Simulation summary

According to r2SCAN meta-GGA, the Mg-B pair (Mg(Si)–B(C)) in 4H-silicon carbide (on a hexagonal Si lattice site and a quasi-cubic C lattice site, total spin moment 1 μB in the 0 charge state and 0 μB in the -1 charge state) (remark: one charge is never the lowest (negative U)) has a mass-weighted displacement ΔQ between the charge states (0/-1) of 0.59 amu^½ Å and a largest displacement of an atom between the charge states (0/-1) of 0.05 Å.